Crystal & System & Functional & Remark & Result \\
\hline
chd* → cyclo[CH₂CHCHCHCHCH]* + H* on Mo(110) at an Cl precoverage of 8.0 nm⁻² & 1.12 nm² cell, chd: 1,3-cyclohexadiene & rev-vdW-DF2 & the barrier may be too low, as DFT didn't follow the whole path & C-H distance in the transition state (breaking bond) 1.72 Å; magnitude of the transition state's imaginary frequency (rigid slab) 1075 cm-1; net Bader charge on the adsorbate in the transition state 0.00 e; zero-point correction to the forward barrier -0.19 eV \\
the reaction cyclo[C(CH2CH3)(O)CHCCHCH]* + O* → cyclo[C(CH2CH3)(O)CHCCCH]* + OH* on Ir(100) & - & rev-vdW-DF2 & - & C-H distance in the transition state (breaking bond) 1.39 Å; H-O distance in the transition state (forming bond) 1.43 Å; magnitude of the transition state's imaginary frequency (rigid slab) 1586 cm-1; net Bader charge on the adsorbate in the transition state -1.47 e; zero-point correction to the forward barrier -0.14 eV \\